Formula, Space group, Functional, Volume [Å³/atom]
CoFe2GdGe2, No. 191, PBE+U, 15